* adsorbed B₂H₆ on fluorinated monoclinic-phase HfO₂(001) with a bridging F density of 7.6 nm⁻², coverage 0.95 per nm², reacted: 1 of its B on 1 O, 1 of its B on 1 Hf, 1 of its H on 1 Hf, rearranged, and in the adsorbate 1 B-H bond opened: r2SCAN+rVV10 (remark: not checked against measurements; one of several forms of this termination; the surface is metastable, as it has a lower form; other products may be lower) reactive adsorption energy from the gas (negative if exothermic) -0.89 eV
* SiF4 adsorbed on dried amorphous SiO2, with strained, exposed Si and 1.4 free OH per nm², coverage 0.69 per nm², reacted: split into SiF3 (on O) and F (on Si), 1 Si-F bond opened: r2SCAN+rVV10 (remark: this method missed its lab check; one small patch, and a learned potential made the glass; the surface is metastable, as it has a lower form; other products may be lower) reactive adsorption energy from the gas (negative if exothermic) -3.41 eV